DFT (PBE) run on LaRh₂In (space group #225), (110)-oriented surface finished: surface energy = 0.7 J m-2
DFT (r2SCAN) run on Pt₅Si₂ (space group #15), (311̄)-oriented surface finished: surface energy = 1.6 J m-2
DFT (r2SCAN) run on CsNiGe (space group #62), (100)-oriented surface, nonmagnetic calculation finished: surface energy = 0.3 J m-2
DFT (r2SCAN) run on La₂NiC₂ (space group #139), (101)-oriented surface finished: surface energy = 0.9 J m-2
DFT (PBE) run on LiMgHf₂Si₂ (space group #115), (001)-oriented surface finished: surface energy = 1.1 J m-2
DFT (r2SCAN) run on Ba₂PdH (space group #227), (111)-oriented surface finished: surface energy = 0.4 J m-2
r²SCAN+rVV10 run on SnF₄ (space group #43), (111)-oriented surface finished: surface energy = 0.4 J m-2
r²SCAN+rVV10 run on Ba₄PdTe₅ (space group #71), (001)-oriented surface finished: surface energy = 0.3 J m-2
r²SCAN+rVV10 run on In₃SnBr₅ (space group #2), (101)-oriented surface finished: surface energy = 0.2 J m-2
r²SCAN+rVV10 run on BaAlGe (space group #187), (101̄0)-oriented surface finished: surface energy = 0.9 J m-2
DFT (r2SCAN) run on L12 Pt3Pb (space group Pm-3m), (110) surface finished: surface energy = 1.1 J m-2
r²SCAN+rVV10 run on Ca2LaSiN (space group P4/mmm), (110) surface, another cut finished: surface energy = 1.6 J m-2
r²SCAN+rVV10 run on Ru₂TiSi (space group #225), (100)-oriented surface finished: surface energy = 3.5 J m-2
DFT (r2SCAN) run on La₂Be₃Si (space group #191), (101̄1)-oriented surface finished: surface energy = 1.1 J m-2
DFT (PBE) run on La₂Au (space group #62), (101)-oriented surface finished: surface energy = 0.8 J m-2
r²SCAN+rVV10 run on Ce₂BiN₂ (space group #139), (001)-oriented surface finished: surface energy = 1.1 J m-2
DFT (r2SCAN) run on CaGa₄ (space group #12), (110)-oriented surface finished: surface energy = 0.7 J m-2
DFT (r2SCAN) run on Zr₅Sn₄ (space group #193), (112̄2)-oriented surface finished: surface energy = 1.4 J m-2
DFT (PBE) run on LiBa3N (space group P63/mmc), (20-21) surface finished: surface energy = 0.3 J m-2
r²SCAN+rVV10 run on KIrP (space group P4/nmm), (001) surface finished: surface energy = 0.2 J m-2
DFT (r2SCAN) run on ScBeAlC₂ (space group #156), (0001)-oriented surface (remark: may be polar) finished: surface energy = 2.1 J m-2
r²SCAN+rVV10 run on CaRh2Si2 (space group I4/mmm), (001) surface, another cut finished: surface energy = 1.6 J m-2
r²SCAN+rVV10 run on ThRuSi₃ (space group #107), (110)-oriented surface finished: surface energy = 1.8 J m-2
DFT (r2SCAN) run on LiYPtSb (space group #216), (111)-oriented surface finished: surface energy = 0.3 J m-2
DFT (PBE) run on Ni₃Tl₂S₂ (space group #166), (0001)-oriented surface, nonmagnetic calculation finished: surface energy = 0.2 J m-2
DFT (r2SCAN) run on AcOsSi (space group #129), (001)-oriented surface finished: surface energy = 0.4 J m-2
DFT (r2SCAN) run on RbCu₄Sn₂ (space group #166), (0001)-oriented surface finished: surface energy = 0.3 J m-2
r²SCAN+rVV10 run on Tl₂OBr₂Cl₂ (space group #139), (001)-oriented surface finished: surface energy = 0.1 J m-2
DFT (r2SCAN) run on post-perovskite NaMgF₃, (001)-oriented surface finished: surface energy = 0.7 J m-2
DFT (r2SCAN) run on Ba₂NiSi₃ (space group #189), (112̄0)-oriented surface, alternative termination, non-spin-polarized finished: surface energy = 0.7 J m-2
DFT (r2SCAN) run on Rh₃Te₂ (space group #63), (110)-oriented surface, alternative termination finished: surface energy = 0.7 J m-2
r²SCAN+rVV10 run on ZrAsSe (space group #129), (001)-oriented surface finished: surface energy = 0.5 J m-2